Calculated properties

Formula  System  Theory  Remark  Result
α-cristobalite SiO$_2$(101) with 4.9 Q³ silanols/nm²  Si atom (in a molecule with no bond to the surface; bonded to 2 N and 2 C) of intact adsorbed SiMe2(NMe2)2, coverage 0.61 per nm²  PBEsol ΔSCF on r2SCAN+rVV10 geometries  its lab check passed, but had no case like this  core-level Si 2p3/2 binding energy (from the vacuum level of the adsorbate-free surface, calibrated to one measured line) 106.40 eV; core-level Si 2p3/2 binding-energy shift (relative to the substrate's own line) -2.00 eV
hydroxylated alpha-phase Al$_2$O$_3$ (0001) with 15.3 × 10¹⁴ bridging OH groups per cm²  Si atom (in C2H7OSi; bonded to O and 2 C, and to O of the surface) of the adsorbed product of the step O-SiMe2(NMe2)* + H2O → O-SiMe2(OH)* + HNMe2 (earlier: SiMe2(NMe2)2 binds at O-H and loses NMe2 as HNMe2), coverage 0.73 per nm²  HSE06 ΔSCF on r2SCAN+rVV10 geometries  its lab check passed, but had no case like this; the product may have lower forms  core-level Si 2p3/2 binding energy (from the vacuum level of the adsorbate-free surface, calibrated to one measured line) 105.46 eV
clean Si(100)-p(2×2) surface with asymmetric dimers  surface Si atom (bonded to 3 Si, and to N of the adsorbate; 0.4 Å below the adsorbate-free surface's top heavy atom) beside intact adsorbed pyridine, coverage 0.85 per nm²  r2SCAN ΔSCF on r2SCAN+rVV10 geometries  -  core-level Si 2p3/2 binding energy (from the vacuum level of the adsorbate-free surface, calibrated to one measured line) 104.94 eV; core-level Si 2p3/2 binding-energy shift (relative to the substrate's own line) 0.70 eV; initial-state part of the Si 2p3/2 shift (relative to the substrate's own line) 0.57 eV; final-state (screening) part of the Si 2p3/2 shift (relative to the substrate's own line) 0.13 eV
p(2×2) asymmetric-dimer phase of clean Si$_{0.5}$Ge$_{0.5}$(100)  surface Si atom (bonded to 3 Ge, and to N of the adsorbate; 0.4 Å below the adsorbate-free surface's top heavy atom) beside reacted SiMe2(NMe2)2 (split into C4H12NSi (on Ge and Si) and C2H6N (on Si)), coverage 0.82 per nm²  r2SCAN ΔSCF on r2SCAN+rVV10 geometries  its lab check passed, but had no case like this; one random arrangement of the alloy; other products may be lower  core-level Si 2p3/2 binding energy (from the vacuum level of the adsorbate-free surface, calibrated to one measured line) 104.67 eV; core-level Si 2p3/2 binding-energy shift (relative to the substrate's own line) 0.46 eV; initial-state part of the Si 2p3/2 shift (relative to the substrate's own line) 0.23 eV; final-state (screening) part of the Si 2p3/2 shift (relative to the substrate's own line) 0.23 eV